Calculated properties

Gd in place of Hf paired with a vacancy of O at the 180° domain wall on (100) in polar orthorhombic (Pca21) HfO2, with the tetragonal pattern reversed and the polar layers in register, charge +1, defect at (0, 0, 0) and (0.25, -0.25, 0.25) of the non-polar parent's cell, 3-fold O site, one defect per 51 Å² of wall by r²SCAN+rVV10 -> shortest bond length of Gd at its most favorable position at the domain wall 2.16 Å, Gd Bader charge at the energetically favored wall site 2.19 e, d_min(Gd) in the preferred domain 2.13 Å, q_Bader(Gd) in the preferred domain 2.17 e
gaseous In(Me-amd), name: (N,N'-dimethylacetamidinato)indium by binary-encounter-Bethe (BEB) theory on G0W0 levels//ωB97X-D3(BJ) (remark: not checked against measurements) -> σ_ion (total, electron impact, 50 eV) 19.9 Å², σ_ion (total, electron impact, 70 eV) 20.9 Å², σ_ion (total, electron impact, 100 eV) 20.4 Å², σ_ion (total, electron impact, 200 eV) 16.3 Å², σ_ion (total, electron impact, 500 eV) 9.73 Å², σ_ion (total, electron impact, 1000 eV) 5.95 Å²
aqueous HF + H3O⁺ etch step on an oxidized Hf nitride surface (cluster HfF3-NHHf(OH)3, Hf-N bond broken), 3 further explicit waters, etchant at 1 mol/L, its parts already together, a path on which the metal first binds the new group by ωB97M-V/SMD//B3LYP-D4 (remark: this method missed its lab check; includes the metal's uptake of water; the metal may hold too few waters; forms with a further bridge, which can be much lower, were left out) -> Gibbs free energy of the reactant complex relative to the separated reactants at 25 °C -233.4 kJ mol⁻¹, first transition-state free energy referenced to the reactants at infinite separation (hafnium–fluorine bond formation, 25 °C) -204.5 kJ mol⁻¹, intermediate free energy referenced to the free reactants (bond not yet broken, entering group other than water bonded to the metal, 25 °C) -271.5 kJ mol⁻¹, free energy of the second transition state (Hf–N bond breaking) relative to the isolated reactants at 25 °C -222.7 kJ mol⁻¹, ΔG of the product complex vs. separated reactants (25 °C) -349.3 kJ mol⁻¹
regular Al–O bond near the Al2SiO5/GaN(0001) interface, 1.4 Å into the amorphous Al2SiO5 from interface 1, the Ga face, (0001), of GaN against Al2SiO5, total charge 0, reaction: Al-O + H2 → Al-H + H-O by RPBE (remark: one path at one site in one model; the bonds that change differ from those named; not checked against measurements) -> forward energy barrier 2.49 eV, E_a,rev 0.50 eV, reaction energy ΔE_r (E_FS − E_IS) 1.99 eV